Computed values

| formula | space group | case | functional | K0 [GPa] |
|---|---|---|---|---|
| Os2Au5Si | Pbam | - | PET-OMat-S (machine-learned potential) | 171 |
| TaNi4Al3 | P4/mmm | - | PET-OMat-S (machine-learned potential) | 169 |
| Mn3Ir | P63/mmc | at 2 GPa | DFT-r2SCAN | 333 |
| Y2CuZn4Ga3 | P-4m2 | - | DFT-HSE06 | 82 |
| Ce2S2Te | I4/mmm | - | MACE-MPA-0 (machine-learned potential) | 38 |
| Mg4In2AsPN8 | Pm | - | PET-OMat-S (machine-learned potential) | 133 |
| Cs2PF6 | Fm-3m | - | DFT-r2SCAN | 18 |
| In3GaN2As2 | Pmm2 | - | PET-MAD-S 1.6 (machine-learned potential) | 89 |
| LaTlSeTe | P-6m2 | - | DFT-PBEsol | 36 |
| CaLiBi | P63/mmc | - | DFT-PBEsol | 35 |
| VMnCo6 | P-6m2 | - | DFT-r2SCAN | 288 |
| ScRuIn5 | P4/mmm | - | DFT-PBEsol | 85 |
| BaPdNiAl5 | Imm2 | - | PET-OMat-S (machine-learned potential) | 66 |
| Nb4Ga3 | P6/mmm | - | PET-OMAD-S (machine-learned potential) | 154 |
| Ga2TeSe | P-6m2 | - | MACE-MPA-0+D3(BJ) (machine-learned potential) | 31 |
| Ga5PAs2Sb2 | I-4m2 | - | DFT-r2SCAN | 65 |
| Mg2Al | C2/c | - | DFT-PBEsol | 49 |
| Mo3Te4 | R-3 | - | DFT-r2SCAN | 36 |
| Rh2Pt7 | Fmmm | - | PET-OMat-S (machine-learned potential) | 234 |
| Cd3Mg2STe4 | Cm | - | DFT-PBEsol | 42 |
| La4TiTeSe2 | I4/mmm | - | SevenNet-0 (machine-learned potential) | 47 |
| Ca3Cu2Cd2P4 | P-3m1 | in the Ca3Cu2Zn2P4 lattice | DFT-r2SCAN | 97 |
| Nb2Rh2TlSb | I-42d | - | PET-OMAD-S (machine-learned potential) | 157 |
| Pd7Al | Fm-3m | - | DFT-PBEsol | 199 |